crystal, space group, case, theory, remark, result
Lu₂CTe, #166, -, r2SCAN meta-GGA, -, mean atomic volume 20.7 Å3/atom
MoSe₄, #124, -, r2SCAN+rVV10, -, E_form -0.27 eV/atom
Re₃TcGa₂Al₂Si₄, #99, -, r2SCAN meta-GGA, -, electronic dielectric permittivity ε_el (r2SCAN meta-GGA) 17.77
Zr₂CO, #141, (100) face, r2SCAN meta-GGA, -, specific surface energy 1.54 J m⁻²
TiVO₃, #148, (011̄5) face, r2SCAN meta-GGA, -, specific surface energy 1.53 J m⁻²
Zr₂Pb, #62, O in an interstitial position (Oᵢ), r2SCAN meta-GGA, -, difference in total cell magnetic moment (with minus without one interstitial O atom) 1.18 μB
BaCu₂O₂, #141, -, r2SCAN+rVV10, -, net spin moment 0.00 μ_B/atom
Hg5Cd5Te2S8, I-4, -, HSE06 hybrid DFT, -, calculated smallest direct gap 0.97 eV; bandgap calculated with spin–orbit coupling (SOC) 0.85 eV
Li₄HfS₄, #62, -, r2SCAN meta-GGA, -, net spin moment 0.00 μ_B/atom
GdFeSb₁₇As₅S₃₆, #1, -, r2SCAN+rVV10, the magnetic order is undecided, net spin moment 0.03 μ_B/atom
Mn4Ir7Si6, Im-3m, -, r2SCAN meta-GGA, -, crystallographic density D_x 11.79 g/cm³; cohesion energy 5.93 eV/atom; density of states at the Fermi level 0.452 per eV per atom
Sr₄UON₄, #87, face: (0 0 1), r2SCAN meta-GGA, -, relative area of the {001} form in the equilibrium morphology 39 %
beryllium aluminum oxide (BeAl₂O₄), #227, -, r2SCAN meta-GGA, -, net spin moment 0.00 μ_B/atom
Li4Ca3Si2N6, C2/m, -, HSE06 hybrid DFT, -, calculated energy gap 3.52 eV
wolframite nickel(II) tungstate, -, -, "a search for hops corrected in HSE06 (with a learned potential, which alone relaxed some or all structures)", -, HSE06 migration barrier of interstitial Cu along the lowest-energy path 0.31 eV
Pd₁₃Be₁₁Ga₂, #65, -, r2SCAN meta-GGA, -, E_form -0.56 eV/atom